Computed values

- methylated amorphous SiO2 (a model of SiOCH), with 2.8 Si-CH3 and 1.4 OH per nm², bis(N,N'-diisopropylacetamidinato)manganese adsorbed on a full inhibitor layer of (dimethylamino)trimethylsilane (bound by SiMe3(NMe2) + H* → SiC3H9* + C2H7N; 0.7 per nm²), 1.45 nm² cell: transition-state theory on HSE06-D3(BJ)//r²SCAN+rVV10 (remark: not checked against measurements; one patch of a glass that a learned potential made; the slab may have a lower form; with estimated vibrations) k_B T² d ln k_des/dT for molecular desorption at 250 °C 1.00 eV, log10 of the rate constant for non-dissociative desorption in s⁻¹ at 150 °C 8.0, log10 of the rate constant for non-dissociative desorption in s⁻¹ at 250 °C 10.3, log10 of the rate constant for non-dissociative desorption in s⁻¹ at 350 °C 11.8
- clean TiN(100) surface, tricarbonyl(trimethylenemethane)ruthenium adsorbed on a full inhibitor layer of 1,3-dimethylimidazol-2-ylidene (bound by IMe → C5H7N2* + ½ H2; 3.4 per nm²), less one molecule per cell,, 1.78 nm² supercell: transition-state theory on optB88-vdW//r²SCAN+rVV10 (remark: not checked against measurements; with estimated vibrations) k_B T² d ln k_des/dT for molecular desorption at 250 °C 0.78 eV, log10 of the rate constant for non-dissociative desorption in s⁻¹ at 150 °C 8.3, log10 of the rate constant for non-dissociative desorption in s⁻¹ at 250 °C 10.1, log10 of the rate constant for non-dissociative desorption in s⁻¹ at 350 °C 11.3
- a-HfO2 with 6.7 F/nm², Mo(CO)6 adsorbed, 1.19 nm² supercell: transition-state theory on HSE06-D3(BJ)//r²SCAN+rVV10 (remark: not checked against measurements; includes a rearrangement of the surface; one patch of a glass that a learned potential made; the slab has a lower form) k_B T² d ln k_des/dT for molecular desorption at 250 °C 0.88 eV, log10 of the rate constant for non-dissociative desorption in s⁻¹ at 150 °C 7.1, log10 of the rate constant for non-dissociative desorption in s⁻¹ at 250 °C 9.1, log10 of the rate constant for non-dissociative desorption in s⁻¹ at 350 °C 10.4, log10 of the rate constant for non-dissociative desorption in s⁻¹ at 450 °C 11.4
- W (110), bare, tris(methylcyclopentadienyl)yttrium adsorbed on a full inhibitor layer of aniline (bound by aniline → C6H6N* + ½ H2; 2.7 per nm²), 1.48 nm² supercell: transition-state theory on optB88-vdW//r²SCAN+rVV10 (remark: not checked against measurements; with estimated vibrations) k_B T² d ln k_des/dT for molecular desorption at 250 °C 1.12 eV, log10 of the rate constant for non-dissociative desorption in s⁻¹ at 150 °C 4.9, log10 of the rate constant for non-dissociative desorption in s⁻¹ at 250 °C 7.5, log10 of the rate constant for non-dissociative desorption in s⁻¹ at 350 °C 9.2
- Ru(0001)-(2×2)-O (0.25 ML, hcp sites), tricarbonyl(trimethylenemethane)ruthenium adsorbed on a full inhibitor layer of (dimethylamino)trimethylsilane (bound by SiMe3(NMe2) → SiC3H9* + C2H6N*; 1.1 per nm²), less one molecule per cell,, 1.76 nm² supercell: transition-state theory on r²SCAN+rVV10 (remark: not checked against measurements; with estimated vibrations) k_B T² d ln k_des/dT for molecular desorption at 250 °C 3.04 eV, log₁₀ of the Arrhenius prefactor for desorption of the intact molecule, in s⁻¹, at 250 °C 20.7, log10 of the rate constant for non-dissociative desorption in s⁻¹ at 150 °C -15.5, log10 of the rate constant for non-dissociative desorption in s⁻¹ at 250 °C -8.6, log10 of the rate constant for non-dissociative desorption in s⁻¹ at 350 °C -3.9